DFT results

crystal  symmetry  system  method  remark  result
Ni2AgMo  I-4m2  -  PBEsol  -  frequency of the lowest Γ-point optical mode (negative values denote imaginary frequencies) 159.7 cm^-1; ρab (phonon-limited, 300 K) 22.00 μΩ-cm; c-axis electron-phonon resistivity at 300 K 78.81 μΩ-cm; electron-phonon coupling parameter 0.320; electron mean free path λ (300 K) 4.236 nm
CuRuLaCa  Amm2  -  r2SCAN  -  frequency of the lowest Γ-point optical mode (negative values denote imaginary frequencies) 63.48 cm^-1
PdMoV  P4/nmm  -  PET-OMAD-S (machine-learned potential)  -  frequency of the lowest Γ-point optical mode (negative values denote imaginary frequencies) 95.03 cm^-1
Li2KSb  Fm-3m  -  PBEsol  -  frequency of the lowest Γ-point optical mode (negative values denote imaginary frequencies) 124.2 cm^-1; lattice thermal conductivity at 300 K, averaged over x, y and z 1.751 W m-1 K-1; average high-frequency dielectric constant 8.282; polarization-averaged long-wavelength refractive index 2.878; birefringence (ne − no) 0.000
Al5GaPAs5  P3m1  -1.2% equibiaxial strain in (0001)  PBEsol  -  frequency of the lowest Γ-point optical mode (negative values denote imaginary frequencies) 40.98 cm^-1; average high-frequency dielectric constant 9.770; polarization-averaged long-wavelength refractive index 3.126
Ga2In2PSb3  P3m1  uniaxial strain ε = -1.6% along [0001]  r2SCAN  -  frequency of the lowest Γ-point optical mode (negative values denote imaginary frequencies) 27.28 cm^-1
Mn2La2O3Te2  I4/mmm  -1.6% equibiaxial strain in (100)  MACE-MPA-0 (machine-learned potential)  -  frequency of the lowest Γ-point optical mode (negative values denote imaginary frequencies) 73.14 cm^-1
Lu3LaSe4F4  Imm2  -  SevenNet-0 (machine-learned potential)  -  frequency of the lowest Γ-point optical mode (negative values denote imaginary frequencies) 44.17 cm^-1
NiRh2CoLa2  C2/m  uniaxial strain ε = +0.8% along [010]  r2SCAN  -  frequency of the lowest Γ-point optical mode (negative values denote imaginary frequencies) 84.24 cm^-1
CdMgSi2As4  I-4  -  r2SCAN  -  frequency of the lowest Γ-point optical mode (negative values denote imaginary frequencies) 65.21 cm^-1; average high-frequency dielectric constant 9.935; polarization-averaged long-wavelength refractive index 3.152
lithium hexafluoroarsenate  Fm-3m  -  r2SCAN  -  frequency of the lowest Γ-point optical mode (negative values denote imaginary frequencies) -59.72 cm^-1
kotulskite (PdTe)  P63/mmc  -2.4% biaxial strain in the (10-10) plane  PET-MAD-S 1.6 (machine-learned potential)  -  frequency of the lowest Γ-point optical mode (negative values denote imaginary frequencies) 43.65 cm^-1
HfCu4Ga  F-43m  -  HISS+SOC  -  frequency of the lowest Γ-point optical mode (negative values denote imaginary frequencies) 81.68 cm^-1
Au2Hf  P6/mmm  in the unit cell of HfCu2  PBEsol  -  frequency of the lowest Γ-point optical mode (negative values denote imaginary frequencies) -43.67 cm^-1
Fe2Al3Ga  C2  -0.5% biaxial strain in the (001) plane  PBEsol  -  frequency of the lowest Γ-point optical mode (negative values denote imaginary frequencies) 114.7 cm^-1
NaLiSc2Te4  I-4  on the lattice of NaLiGa2Te4  r2SCAN  -  frequency of the lowest Γ-point optical mode (negative values denote imaginary frequencies) 33.07 cm^-1
CuNb2CS2  P3m1  (11-20) in-plane biaxial strain of -1.5%, no out-of-plane cell relaxation  PET-OMat-S (machine-learned potential)  -  frequency of the lowest Γ-point optical mode (negative values denote imaginary frequencies) 87.39 cm^-1
Zn3Cd2S2Te3  R3m  at 0.5 GPa  PBEsol  -  frequency of the lowest Γ-point optical mode (negative values denote imaginary frequencies) 23.97 cm^-1
rock-salt cadmium oxide  -  (110) in-plane biaxial strain of -2.25%, no out-of-plane cell relaxation  rev-vdW-DF2  -  frequency of the lowest Γ-point optical mode (negative values denote imaginary frequencies) 280.0 cm^-1
Ag2B2TeS2Se  C2  +2.4% biaxial strain in the (001) plane  r2SCAN  -  frequency of the lowest Γ-point optical mode (negative values denote imaginary frequencies) 32.13 cm^-1; average high-frequency dielectric constant 8.299; polarization-averaged long-wavelength refractive index 2.881
MoNbS3Se  P3m1  uniaxial strain ε = -1.5% along [11-20]  r2SCAN+D3(BJ)  -  frequency of the lowest Γ-point optical mode (negative values denote imaginary frequencies) 26.26 cm^-1
Ga3InTe2Se2  R3m  -  r2SCAN+D3(BJ)  -  frequency of the lowest Γ-point optical mode (negative values denote imaginary frequencies) 17.99 cm^-1
GaMn2C MAX phase  P63/mmc  -  r2SCAN  -  frequency of the lowest Γ-point optical mode (negative values denote imaginary frequencies) 88.49 cm^-1
ordered PbSe0.5Te0.5  R-3m  +1.5% equibiaxial strain in (0001)  CHGNet 0.3.0 (machine-learned potential)  -  frequency of the lowest Γ-point optical mode (negative values denote imaginary frequencies) 11.62 cm^-1
beta-MnNi  -  uniaxial strain ε = +1.6% along [110]  PBEsol  -  frequency of the lowest Γ-point optical mode (negative values denote imaginary frequencies) 251.4 cm^-1
CdPb3S2Se2  R3m  uniaxially strained by -4.5% along [11-20], zero transverse strain  PET-OMAD-S (machine-learned potential)  -  frequency of the lowest Γ-point optical mode (negative values denote imaginary frequencies) 41.47 cm^-1
Au3RbS2  P-3m1  -  PET-MAD-S 1.6+D3(BJ) (machine-learned potential)  -  frequency of the lowest Γ-point optical mode (negative values denote imaginary frequencies) 48.47 cm^-1
copper germanium telluride  Imm2  -  PET-MAD-S 1.6 (machine-learned potential)  -  frequency of the lowest Γ-point optical mode (negative values denote imaginary frequencies) 52.30 cm^-1
silicon  Ia-3  uniaxial strain ε = -1.5% along [001]  PBEsol  doubtful: differences from other cells or methods may come from unequal k-meshes, smearings or other settings  frequency of the lowest Γ-point optical mode (negative values denote imaginary frequencies) 146.2 cm^-1
HgNa2SiS3Se  Cm  -  r2SCAN  -  frequency of the lowest Γ-point optical mode (negative values denote imaginary frequencies) 48.05 cm^-1
3R graphite (carbon)  -  shear strain of +3.38% between the [1-100] and [11-20] directions  rVV10  -  frequency of the lowest Γ-point optical mode (negative values denote imaginary frequencies) 859.2 cm^-1
Bi3SbSe2Te4  R3m  uniaxial strain ε = +0.75% along [1-100]  r2SCAN+D3(BJ)  -  frequency of the lowest Γ-point optical mode (negative values denote imaginary frequencies) 15.98 cm^-1